Computed values

When Mo on Ti's site at the I2 stacking fault on (0001) in Ti (#194) is calculated with r²SCAN, the distance from Mo to its nearest atom (on the site nearest the fault plane) is 2.856 Å, the distance from Mo to its nearest atom (far from the fault) is 2.724 Å and the relaxation volume (far from the fault) is -2.2 Å³.
When Mo_i in amorphous AlN (charge state +3, ground-state site in each structural model, averaged over models) is calculated with r²SCAN (remark: this method missed its lab check; a learned potential made the glass), the distance from Mo to its nearest atom is 1.88 Å.
We ran r²SCAN on Mo interstitial in hydrogenated amorphous silicon (a-Si:H, 10 at.% H) (charge state +2, ground-state site in each structural model, averaged over models) (remark: this method missed its lab check; a learned potential made the glass; charge or spin leaves the guest in some cells) and found that its distance from Mo to its nearest atom is 2.15 Å.
We ran r²SCAN on a single Mo impurity atom in glassy SiOₓ with x = 1.5 (charge state +2, ground-state site in each structural model, averaged over models) (remark: this method missed its lab check; the glass is a bond-switching model) and found that its distance from Mo to its nearest atom is 2.23 Å.